HSE06 ΔSCF on r²SCAN geometries predicts that an In atom (with a share of the trapped electrons; neighbours O at 2.09, 2.10, 2.19 and 2.21 Å; nearest metal Ga at 2.97 Å; 1.91 Å from the defect) at an O vacancy (charge 0; the missing O was bonded to 2 In and 1 Ga; nearest metals Ga at 1.7 Å, In at 1.9 Å, In at 2.0 Å, Ga at 3.7 Å and In at 3.7 Å) in amorphous In-Ga-O with In:Ga = 1:1 (remark: not checked against measurements; a learned potential made the glass; the structure isn't a minimum in HSE06) has a core-level In 3d binding-energy shift (relative to its element's mean in the defect-free film) of -0.06 eV.
PBEsol ΔSCF on r²SCAN+rVV10 geometries gives a surface O atom (bonded to 2 Hf, and to Hf of the adsorbate; 0.7 Å below the adsorbate-free surface's top heavy atom) beside the adsorbed product of the step O-H* + O-Hf(C5H5)(NMe2)2* → (O)2Hf(C5H5)(NMe2)* + HNMe2 (earlier: HfCp(NMe2)3 binds at O-H and loses NMe2 as HNMe2) on hydroxylated m-HfO$_{2}$($\bar{1}$11) slab with 2.3 singly coordinated and 2.3 bridge-bonded OH groups per nm² of surface (surface coverage 0.76 nm⁻²) (remark: its lab check passed, but had no case like this; the product may have lower forms) a core-level O 1s binding energy (from the vacuum level of the adsorbate-free surface, calibrated to one measured line) of 534.95 eV and a core-level O 1s binding-energy shift (relative to the substrate's own line) of -0.40 eV.
r2SCAN meta-GGA gives the Σ5 (001) twist grain boundary in CsCl-type IrAl (remark: not checked against measurements; a lower structure may exist) a grain boundary energy of 1.555 J/m² and an excess volume per area of 0.62 Å.
DFT (PBEsol) gives B-doped zinc-blende GaN (8.33% of cations replaced) (relaxed lattice parameters and positions (zero stress), one Ga$_{44}$B$_{4}$N$_{48}$ SQS, no configurational averaging) (remark: not checked against measurements) a lattice constant a of 4.424 Å.
DD-PBE0 gives N on O's site in amorphous InGaZnO4 of low density (4.75 g/cm³) (at an O site originally bonded to Ga at 1.86 Å, Zn at 1.96 Å, Zn at 2.00 Å, Zn at 2.07 Å) (remark: a learned potential made the glass; not checked against measurements, and a related check on crystals missed; a single hole may be bound too weakly; one site in one model) a transition level below conduction band (+1/0) of 2.09 eV, a transition level below conduction band (0/-1) of 1.76 eV, a transition level above valence band (+1/0) of 1.69 eV and a transition level above valence band (0/-1) of 2.02 eV.
RPBE ΔSCF on r²SCAN+rVV10 geometries predicts that a C atom (bonded to H and 2 O) of intact adsorbed HCOOH on bare Rh(111) slab (surface coverage 1.01 nm⁻²) (remark: at best metastable, as a reacted form is lower) has a core-level C 1s binding energy (from the Fermi level, calibrated to one measured line) of 287.29 eV.
PBE0-D3(BJ) gives the gas-phase reaction Zn(nBu)Cl → ZnHCl + C4H8 (C4H8: 1-butene) (remark: not checked against measurements) a reaction enthalpy at 298 K of 112.0 kJ/mol and a reaction entropy at 298 K and 1 bar of 144 J/(mol K).
r²SCAN+rVV10 gives single Ag atom on free-standing graphene with a six-atom vacancy (one ring removed) whose 6 edge atoms are substituted by N (remark: not checked against measurements; the atom falls into the opening, which then holds it; leaving the opening costs more) a barrier to pass through the sheet from where it lands of 0.00 eV.